DFT results

(1 1 0)-oriented cubic PuIn3 surface (space group Pm-3m), outermost layer a half-occupied layer of PuIn, subsurface 2 In by r²SCAN → out-of-plane displacement of outer plutonium atoms (positive away from the slab centre) -0.02 Å, out-of-plane displacement of outer indium atoms (positive away from the slab centre) -0.02 Å
(0 0 1)-oriented stannite-type Ag2FeSnS4 surface, outermost layer a half-occupied layer of Ag, subsurface 2 S, pattern: 1 of 2 that end so by r²SCAN → out-of-plane displacement of outer silver atoms (positive away from the slab centre) -1.18 Å
(0001)-oriented hexagonal YCo3B2 surface (space group P6/mmm), outermost layer a half-occupied layer of Co, subsurface YB2 by r²SCAN → out-of-plane displacement of outer cobalt atoms (positive away from the slab centre) -0.44 Å
(0 0 1)-oriented tetragonal ScAg2 surface (space group I4/mmm), outermost layer Ag, subsurface Sc by r²SCAN → out-of-plane displacement of outer silver atoms (positive away from the slab centre) 0.03 Å
LiSr2Al(CN2)4 (space group C2/c), (001) surface, ending in half a plane of N over C by r²SCAN → out-of-plane displacement of outer nitrogen atoms (positive away from the slab centre) -0.45 Å
PtBi2 (space group Pbca), (001) surface, ending in Bi over Pt by r²SCAN+rVV10 → out-of-plane displacement of outer bismuth atoms (positive away from the slab centre) -0.10 Å
(2-1-15)-oriented trigonal InSiS3 surface (space group P-31m), outermost layer S (out of In2S6), subsurface 3 S (out of In2S6), Si, In2S3 (out of In2S6), Si, Si, In2S5 (out of In2S6) and Si by r²SCAN+rVV10 → out-of-plane displacement of outer sulfur atoms (positive away from the slab centre) 0.70 Å
(0 1 1)-oriented orthorhombic La2ZrS5 surface (space group Pnma), outermost layer La, subsurface S by r²SCAN → out-of-plane displacement of outer lanthanum atoms (positive away from the slab centre) -0.27 Å
(0 1 0)-oriented 6H-perovskite Ba3BiRu2O9 surface, outermost layer a half-occupied layer of Ba2Bi2, subsurface O by r²SCAN → out-of-plane displacement of outer bismuth atoms (positive away from the slab centre) -0.10 Å, out-of-plane displacement of outer barium atoms (positive away from the slab centre) -0.31 Å
(0 0 1)-oriented triclinic copper tungstate surface (space group P-1), outermost layer a half-occupied layer of O, subsurface WO2 by r²SCAN → out-of-plane displacement of outer oxygen atoms (positive away from the slab centre) -0.01 Å
KPrF4 (space group Pnma), (001) surface, ending in K over F by r²SCAN → out-of-plane displacement of outer potassium atoms (positive away from the slab centre) -0.15 Å
(10-11)-oriented trigonal Ba2CaTe3 surface (space group P-3m1), outermost layer a half-occupied layer of Ca, subsurface Te by r²SCAN+rVV10 → out-of-plane displacement of outer calcium atoms (positive away from the slab centre) -0.58 Å
(01-15)-oriented rhombohedral SrB2S4 surface (space group R-3), outermost layer a half-occupied layer of S, subsurface 2 S and B by r²SCAN → out-of-plane displacement of outer sulfur atoms (positive away from the slab centre) -0.55 Å
(11-20)-oriented hexagonal Ba3Rh(CN)3 surface (space group P63/m), outermost layer N (out of BaN), subsurface Ba, CN, Ba (out of BaN) and BaCN by r²SCAN → out-of-plane displacement of outer nitrogen atoms (positive away from the slab centre) 0.00 Å
(1 0 1)-oriented tetragonal Sc5Ir4Ag surface (space group P4/mmm), outermost layer ScIr, subsurface ScIr and ScAg by r²SCAN → out-of-plane displacement of outer scandium atoms (positive away from the slab centre) -0.14 Å, out-of-plane displacement of outer iridium atoms (positive away from the slab centre) -0.27 Å
HoNiGe2 (space group Cmcm), (131) surface, ending in Ni over Ge by r²SCAN → out-of-plane displacement of outer nickel atoms (positive away from the slab centre) -0.38 Å
(1 1 0)-oriented tetragonal Mg2TiIr5B2 surface (space group P4/mbm), outermost layer a half-occupied layer of Ti, subsurface MgIr2 by r²SCAN → out-of-plane displacement of outer titanium atoms (positive away from the slab centre) -0.14 Å
(0 0 1)-oriented tetragonal SrAl4 surface (space group I4/mmm), outermost layer a half-occupied layer of Sr, subsurface Al by r²SCAN → out-of-plane displacement of outer strontium atoms (positive away from the slab centre) -0.09 Å
Y2CuFeO6 (space group P21/c), (11-3) surface, ending in O over 3 O by r²SCAN+U → out-of-plane displacement of outer oxygen atoms (positive away from the slab centre) -0.13 Å
(0 1 0)-oriented orthorhombic RbCdZrF7 surface (space group Cmcm), outermost layer a half-occupied layer of Rb, subsurface F by r²SCAN → out-of-plane displacement of outer rubidium atoms (positive away from the slab centre) -0.26 Å
walstromite (BaCa2Si3O9), (0 1 0) surface, outermost layer O (out of SiO), subsurface BaO, Si (out of SiO) and O by r²SCAN → out-of-plane displacement of outer oxygen atoms (positive away from the slab centre) -0.11 Å
(0001)-oriented hexagonal DyNiP surface (space group P63/mmc), outermost layer a half-occupied layer of Dy, subsurface P by r²SCAN → out-of-plane displacement of outer dysprosium atoms (positive away from the slab centre) -0.33 Å
(1 0 0)-oriented tetragonal ScZrIn2 surface (space group P4/mmm), outermost layer a half-occupied layer of In, subsurface ScZr by r²SCAN → out-of-plane displacement of outer indium atoms (positive away from the slab centre) -0.13 Å
(0 2 1)-oriented orthorhombic ScPtGa2 surface (space group Cmcm), outermost layer Sc, subsurface 2 Ga by r²SCAN → out-of-plane displacement of outer scandium atoms (positive away from the slab centre) -0.32 Å